DFT results

According to DFT (PBEsol), WMo<sub>2</sub> in Fmmm (uniaxial ε_[001] = +4.5%, ε<sub>⊥</sub> = 0) has an average nearest-neighbor distance ⟨d<sub>NN</sub>⟩ of 2.718 Å, a shortest Mo nearest-neighbour distance of 2.718 Å and a maximum first-shell bond length around molybdenum of 2.799 Å.
According to DFT (PBE), a sheet of HfSTe (strained +0.75% along both in-plane axes) has an average nearest-neighbor distance ⟨d<sub>NN</sub>⟩ of 2.688 Å, a vertical distance between the top and bottom atoms of 3.365 Å, a shortest Hf nearest-neighbour distance of 2.563 Å and a maximum first-shell bond length around hafnium of 2.563 Å.
According to DFT (PBEsol), Lu<sub>2</sub>SbBi in R-3m (using the La<sub>2</sub>SbBi cell parameters) has an average nearest-neighbor distance ⟨d<sub>NN</sub>⟩ of 3.237 Å and an average of the 6 shortest interatomic distances from the Lu site of 3.251 Å.
According to DFT (PBEsol), a sheet of CuSbBr<sub>4</sub> has an average nearest-neighbor distance ⟨d<sub>NN</sub>⟩ of 2.697 Å, a vertical distance between the top and bottom atoms of 3.498 Å, a lattice parameter a of 3.863 Å, a b-axis length of 6.919 Å and an average of the 6 shortest interatomic distances from the Cu site of 2.711 Å.